Calculated properties

Co₂NiCu₂ (Immm, no. 71), (001)-oriented surface, 6.2 Å slab | MACE-MPA-0 (machine-learned potential) | specific surface energy 2.77 J/m2
chromium niobate (CrNbO₄) (I4̄m2, no. 119), (100)-oriented surface, 5.8 Å slab | AM05 | DOS near EF (about ±0.2 eV) 0.269 states/eV per atom | near-EF spin polarization 79.30 % | largest local magnetic moment (spin contribution) 2.659 μ_B